Formula & Space group & Theory & Heat of formation [eV per atom] \\
\hline
Fe6Ga2B & Fm-3m & r2SCAN meta-GGA & -0.02 \\
Al$_5$Co$_4$Fe & P4/mmm, no. 123 & r2SCAN meta-GGA & -0.46 \\
hexagonal GeMn$_3$ & - & r2SCAN meta-GGA & -0.12 \\
SrCa2P2 & P-3m1 & r2SCAN meta-GGA & -1.35 \\